Calculated properties

Crystal	Symmetry	Theory	Bulk modulus B_0 [GPa]
LuNb2Al4	I4/mmm	DFT-HSE06	124